Q: What does WC give for the (11-20) surface of NbMoN in P3m1 (6.2 Å film)?
A: The near-Fermi-level density of states (DOS, window half-width ≈ 0.2 eV) is 0.655 states/eV per atom.

Task: estimate the DFT-HSE06 result for the (010) surface of orthorhombic TiCuGe in Pnma (7.6-Å-thick slab).
Answer: near-Fermi-level density of states (DOS, window half-width ≈ 0.2 eV) 0.489 states/eV per atom

Q: What does DFT-HSE06 give for the (110) surface of tetragonal AlPt2Mn in P4/mmm (8.0-Å-thick slab) (remark: not the ground state; doubtful)?
A: The near-Fermi-level density of states (DOS, window half-width ≈ 0.2 eV) is 0.346 states/eV per atom.

Task: estimate the DFT-PBEsol result for the (11-20) surface of hexagonal Ga2Ce in P6/mmm (6.3-Å-thick slab).
Answer: near-Fermi-level density of states (DOS, window half-width ≈ 0.2 eV) 3.043 states/eV per atom, spin polarization near the Fermi level 60.92 % and largest atomic spin magnetic moment 0.822 Bohr magnetons